Simulation summary

Calculations on Y6LaSbO12 in R-3 with PBE0-1/3 (remark: doubtful: it includes the strain energy of another functional's geometry) yield a mixing energy relative to Y3SbO6 and Y3LaO6 in the R-3 structure of 9.804 meV/atom.